Within PBEsol, a neutral As-on-P antisite (site 3 of 3) in Ga2AsP (space group P3m1) (36-atom cell, from the pure elements) is found to have a formation energy E_f of 0.16 eV.